DFT results

compound  system  theory  remark  result
free-standing (011) slab of monoclinic (P21/c) ZrO$_{2}$ with 16 cation layers  no adsorbates  r2SCAN+rVV10  not checked against measurements  average net cation charge from Bader analysis in cation layer 1 from the surface, mean of both surfaces 2.60 e; average net cation charge from Bader analysis in cation layer 2 from the surface, mean of both surfaces 2.66 e; average net cation charge from Bader analysis in cation layer 3 from the surface, mean of both surfaces 2.67 e; average net cation charge from Bader analysis in cation layer 4 from the surface, mean of both surfaces 2.67 e; average net cation charge from Bader analysis in cation layer 5 from the surface, mean of both surfaces 2.68 e; average net cation charge from Bader analysis in cation layer 6 from the surface, mean of both surfaces 2.67 e
suspended 8-cation-layer-thick TiO$_{2}$ membrane cut parallel to the (100) plane of anatase (I41/amd)  2×1 cell, with 2 × (O replaced by 2 F) on each face per 72 Å² cell  r2SCAN+rVV10  not checked against measurements  average net cation charge from Bader analysis in cation layer 1 from the surface, mean of both surfaces 2.35 e; average net cation charge from Bader analysis in cation layer 2 from the surface, mean of both surfaces 2.35 e; average net cation charge from Bader analysis in cation layer 3 from the surface, mean of both surfaces 2.36 e; average net cation charge from Bader analysis in cation layer 4 from the surface, mean of both surfaces 2.36 e
free-standing (-101) slab of monoclinic (P21/c) Hf$_{0.5}$Zr$_{0.5}$O$_{2}$ with 8 cation layers  layered order with Hf and Zr each on every other plane, no surface passivation  r2SCAN+rVV10  not checked against measurements  average net cation charge from Bader analysis in cation layer 1 from the surface, mean of both surfaces 2.58 e; average net cation charge from Bader analysis in cation layer 2 from the surface, mean of both surfaces 2.65 e; average net cation charge from Bader analysis in cation layer 3 from the surface, mean of both surfaces 2.66 e; average net cation charge from Bader analysis in cation layer 4 from the surface, mean of both surfaces 2.67 e
Pca2_1 HfO$_{2}$ (110) slab in vacuum (8 cation layers)  polar axis along c, 3 HCl adsorbed on each surface per 36 Å² cell  r2SCAN+rVV10  not checked against measurements; some molecules are loosely bound and turn easily; sensitive to the arrangement of H  mean Bader charge of the cations in cation layer 1 from the higher-vacuum-level face 2.62 e; mean Bader charge of the cations in cation layer 2 from the higher-vacuum-level face 2.64 e; mean Bader charge of the cations in cation layer 3 from the higher-vacuum-level face 2.66 e; mean Bader charge of the cations in cation layer 4 from the higher-vacuum-level face 2.66 e; mean Bader charge of the cations in cation layer 5 from the higher-vacuum-level face 2.66 e; mean Bader charge of the cations in cation layer 6 from the higher-vacuum-level face 2.66 e
unsupported w-GaN(10-10) film (P6_3mc, 8 cation layers)  no adsorbates  r2SCAN+rVV10  not checked against measurements  average net cation charge from Bader analysis in cation layer 1 from the surface, mean of both surfaces 1.57 e; average net cation charge from Bader analysis in cation layer 2 from the surface, mean of both surfaces 1.61 e; average net cation charge from Bader analysis in cation layer 3 from the surface, mean of both surfaces 1.62 e; average net cation charge from Bader analysis in cation layer 4 from the surface, mean of both surfaces 1.62 e
unsupported w-AlN(0001) film (P6_3mc, 7 cation layers)  2×2 cell, adsorbates: OH⁻ (positive face) and H⁺ (negative face), coverage 3 per 33 Å² on each face  r2SCAN+rVV10  not checked against measurements  mean cation Bader charge Q$_{B}$ in cation layer 1 from the positively polarised surface 2.44 e; mean cation Bader charge Q$_{B}$ in cation layer 2 from the positively polarised surface 2.42 e; mean cation Bader charge Q$_{B}$ in cation layer 3 from the positively polarised surface 2.41 e; mean cation Bader charge Q$_{B}$ in cation layer 4 from the positively polarised surface 2.41 e; mean cation Bader charge Q$_{B}$ in cation layer 5 from the positively polarised surface 2.41 e; mean cation Bader charge Q$_{B}$ in cation layer 6 from the positively polarised surface 2.41 e